Simulation summary

orthorhombic Ba6Sr2MgCa3 (Imm2, orthorhombic) by HSE06 -> ΔH_mix relative to Ba2SrCa (F-43m) and Ba2MgCa (F-43m) 15.16 meV atom⁻¹